Calculations on a free-standing 0.85 nm diameter [2-1-10] nanowire of Al3Ir [P63/mmc] (16 atoms per repeat, as Al12Ir4, 300 K, current along the wire) with RPBE on rescaled r2SCAN geometries (remark: not checked against measurements; partly reconstructed from the ideal cut) yield a ballistic conductance G with a rigid -0.2 eV shift of the Fermi level of 1.53 G₀, a ballistic conductance G with a rigid -0.1 eV shift of the Fermi level of 2.53 G₀, a ballistic conductance G with a rigid +0.1 eV shift of the Fermi level of 4.60 G₀ and a ballistic conductance G with a rigid +0.2 eV shift of the Fermi level of 4.56 G₀.